DFT results

In-Ga-Zn oxide (amorphous, 1:1:4 metal atomic ratio), O atom (neighbours Ga at 1.90 Å (which has 3 O), In at 2.10 Å (4 O), In at 2.20 Å (6 O), Zn at 2.24 Å (4 O); 2.75 Å from the defect) at an O vacancy (charge +1; the missing O was bonded to 1 In, 1 Ga and 1 Zn; nearest metals Ga at 1.7 Å, In at 2.1 Å, Zn at 2.4 Å, In at 3.5 Å and In at 3.5 Å) / HSE06 on r2SCAN geometries (remark: a learned potential made the glass; it may ionize in a larger cell; this form is never the stable one in HSE06) / Ns↑ − Ns↓ in the atom's PAW sphere 0.006 electrons / α minus β p-electron population in the atom's PAW sphere 0.035 electrons
the reaction IrCl* → Ir* + Cl* on Ir(111) precovered with 9.7 O per nm², 1.03 nm² cell / optB88-vdW//rev-vdW-DF2 (remark: the same calculation in rev-vdW-DF2 missed its lab check on clean surfaces' barriers; the layer rearranges into a higher form than its reference, and a lower one may exist; the barrier may be too high, as the path starts above the reactants' lowest state; the saddle has no imaginary mode on a rigid slab; the search may have missed a lower arrangement of the layer) / intrinsic activation energy of the surface step, from the adsorbed reactant 2.27 eV / reverse Ea relative to isolated adsorbed products 1.59 eV
N at the fcc Rh Σ5 (210)[001] symmetric tilt GB, energetically preferred site, 0.81 nm² of boundary area per solute atom / r²SCAN / nearest Rh neighbor distance of the N solute 2.01 angstrom / Bader charge of the N solute -0.90 e / volume of the Voronoi polyhedron around the N solute 9.4 Å^3
ZnO (hexagonal, P63mc) with 2.78% Ta occupancy on the Zn site (1.2×10²¹ cm⁻³), regular array of uncharged dopant atoms, r2SCAN-optimized cell of the undoped host, site point group 3m, spin-orbit effects omitted / HSE06 on r2SCAN geometries (remark: not checked against measurements; its carriers are neither clearly free nor bound) / mean energy of the lowest Ta d level in the conduction band (above the valence band edge) 4.97 eV / bottom of the lowest Ta d level in the conduction band (above the valence band edge) 4.89 eV / top of the lowest Ta d level in the conduction band (above the valence band edge) 5.03 eV / filling of the lowest Ta d level in the conduction band 0.0 % / share on Ta of the lowest Ta d level in the conduction band 46 %
bare Ge(100), with buckled dimers (p(2×2)), Cl atom (bonded to Mo) of intact adsorbed MoO2Cl2, coverage 0.78 per nm² / HSE06 ΔSCF on r2SCAN+rVV10 geometries (remark: not checked against measurements; less sure, as electrons probably drifted into a level that the hole pulls down) / ΔBE(Cl 2p3/2) vs. Cl bonded to Mo in MoO2Cl2(g) -3.35 eV
monoclinic HfO2 (P21/c), Si on Hf's site, charge 0, C1 symmetry, local vibrational mode: the highest of 2, mainly a stretch of O-Si / r²SCAN (remark: its lab check passed, but had no case like this) / harmonic frequency ω 941 cm⁻¹ / harmonic wavenumber for ²⁸Si → ³⁰Si isotopic substitution at the Si atom of the defect 936 cm⁻¹ / harmonic wavenumber after ¹⁶O → ¹⁸O isotopic substitution of one oxygen atom 1.64 Å from the defect's silicon 902 cm⁻¹
O-decorated hcp Ru (10 -9 -1 7)/(5 -11 6 7) 22° asymmetric GB, minimum-energy arrangement found, solute density 6.75 atoms nm⁻² / LAK + Landauer transport (remark: the same calculation in r2SCAN missed its lab check on pure metals' clean boundaries) / additional specific resistance due to the solute 0.267 fΩ m² / Sharvin-corrected specific resistance 0.931 fΩ m² / mean electron reflectivity seen from the (10 -9 -1 7) grain 59.2 % / mean electron reflectivity seen from the (5 -11 6 7) grain 60.2 % / Landauer conductance divided by cross-sectional area 0.6414 ×10¹⁵ S/m²
Al(C2H5)2(EtCp) adsorbed on Al/Ir-terminated IrAl(110) / r2SCAN+rVV10//rev-vdW-DF2 (remark: the same calculation in rev-vdW-DF2 missed its lab check) / adsorption energy E_ads (negative = bound) -3.97 eV / formation energy with Al(s), CH4(g) and H2(g) as reference states 6.97 eV
La- and F-doped o-ZrO2 (Pca2₁), La on 12.5% of cation sites and F on 6.25% of anion sites, zero stress, single Zr28La4O60F4 SQS, homogeneous polarization switching via the tetragonal phase / LDA (remark: not checked against measurements) / ferroelectric switching barrier 40.6 meV per formula unit / reaction energy of polarization switching, E_final − E_initial, without dopant rearrangement 35.9 meV per formula unit / Psp (half the switching charge along c) 43.3 μC/cm2
cubic yttrium(III) oxide, interstitial Ge (Ge_i), lowest-energy structure on the migration pathway / r²SCAN (remark: a rival form or path lies close; not checked against measurements) / lowest eigenvalue of the elastic dipole tensor in charge state 0 (positive for lattice expansion) 9.7 eV / second-largest principal component of the elastic dipole tensor for charge state 0 (positive if the defect expands the lattice) 16.5 eV / elastic dipole tensor, max. principal value (q = 0, > 0 for expansion) 24.2 eV
TiSi(210) surface reaction SiHCl3* → SiHCl2* + Cl* (Si-terminated slab, cell edges b < c < a) / rev-vdW-DF2 (remark: the barrier may be too low, as DFT didn't follow the whole path) / Si-Cl bond length in the transition state (breaking bond) 2.98 angstrom / ν‡ (magnitude of the imaginary frequency, fixed slab) 41 cm⁻¹ / net Bader charge of the adsorbate at the transition state -1.07 e / zero-point energy contribution to the forward activation barrier 0.01 eV
bare Mo(110), HfCl4 adsorbed on a full inhibitor layer of butanal (bound by butanal → C4H7O* + ½ H2; 5.9 per nm²), 1.54 nm² cell / transition-state theory on optB88-vdW//r2SCAN+rVV10 (remark: not checked against measurements; with estimated vibrations) / Arrhenius activation energy for molecular desorption (250 °C) 0.49 eV / 150 °C rate constant for desorption as the intact molecule, as log10(k/s⁻¹) 10.6 / 250 °C rate constant for desorption as the intact molecule, as log10(k/s⁻¹) 11.7 / 350 °C rate constant for desorption as the intact molecule, as log10(k/s⁻¹) 12.5
the gas-phase dissociative ionization e⁻ + BCl2(OMe) → BCl2 + OCH3⁺ (rearranged) + 2 e⁻ / PBE0-D3(BJ)//ωB97X-D3(BJ) (remark: not checked against measurements) / 0 K thermochemical limit for the reaction 12.94 eV
oxygen vacancy with incorporated sulfur near the interface between amorphous HfO2 and the amorphous InGaZn4O7 beneath it, 0.2 Å deep in a-HfO2, measured from interface 1 / r²SCAN (remark: one site in one model; a metastable level in HSE06; includes a wider rearrangement of the stack; the same calculation in HSE06 missed its lab check) / Fermi level above the amorphous InGaZn4O7 VBM at which charge states +3 and +2 have equal formation energy 0.99 eV / Fermi level above the amorphous InGaZn4O7 VBM at which charge states +1 and 0 have equal formation energy 0.67 eV
P-doped silica glass (PSG, atomic P/Si = 1/8, Si32P4O74 supercell), one CO molecule, transition state at the bottleneck of one cell, in a ring of 9 Si, 1 P and 10 O atoms, centered 2.13 Å from the nearest atom of the unperturbed glass, shortest contact C–O 2.47 Å / r2SCAN+rVV10 (remark: the glass is a bond-switching model) / highest harmonic vibrational wavenumber of the guest in the rigid glass 2130 cm⁻¹ / 2nd highest harmonic frequency of the guest (host atoms fixed) 380 cm⁻¹ / 3rd highest harmonic eigenfrequency of the guest with the glass immobilised 250 cm⁻¹ / harmonic wavenumber ν̃ of the 4th highest guest mode in a rigid glass matrix 210 cm⁻¹ / harmonic wavenumber ν̃ of the 5th highest guest mode in a rigid glass matrix 160 cm⁻¹
gaseous AlH2(iPr)⁻, doublet, anion of: dihydrido(isopropyl)aluminium / ωB97X-D3(BJ) / distance from central Al to ligand H 1.642 angstrom / distance from central Al to ligand C 2.026 angstrom / C–Al–H angle 110 ° / bond angle ∠(H–Al–H) 111 °